intermediate in the aqueous cleavage of the Si-O bond of Si(CH2OH)(OH)2-OSiH3 (a cluster model of a low-k film or a silane's monolayer) by OH⁻, 3 further explicit waters, etchant at 1 mol/L, associative path; at this point: adduct by ωB97M-V/SMD//B3LYP-D4 -> Si–O(leaving group) Wiberg bond index 0.53, intrinsic atomic orbital partial charge on the central silicon atom 1.75 e, IAO partial charge of the leaving oxygen atom -1.04 e